DFT results

- the reaction CH3OH* → CH3O* + H* on Ru(10-15) precovered with 1.2 chd per nm², 1.69 nm² cell, chd: 1,3-cyclohexadiene: RPBE//rev-vdW-DF2 (remark: the clean surface's cell may differ in width) coverage-induced shift of the transition-state energy from its clean-surface value, both relative to the gas phase 0.22 eV
- HCHO(ad) → CH2(ad) + O(ad) on Cp/Ir(111) (Cp precoverage 1.9 × 10¹⁴ cm⁻²), surface cell area 1.61 nm²: rev-vdW-DF2 (remark: this method missed its lab check on clean surfaces' barriers; the layer has a lower arrangement that the search missed; the clean surface's cell may differ in width) coverage-induced shift of the transition-state energy from its clean-surface value, both relative to the gas phase 0.10 eV
- the reaction MoO2Br2* → MoO2Br* + Br* on Mo(321) precovered with 6.3 Br per nm², 1.11 nm² cell: rev-vdW-DF2 (remark: this method missed its lab check on clean surfaces' barriers; the saddle has no imaginary mode on a rigid slab; the layer rearranges into a higher form than its reference, and a lower one may exist; the clean surface's value is doubtful) coverage-induced shift of the transition-state energy from its clean-surface value, both relative to the gas phase 3.15 eV
- the reaction CH3CH2I* → C2H5* + I* on Rh(111) precovered with 1.9 (MeCp) per nm², 1.57 nm² cell: RPBE//rev-vdW-DF2 (remark: the clean surface's cell may differ in width) coverage-induced shift of the transition-state energy from its clean-surface value, both relative to the gas phase 0.43 eV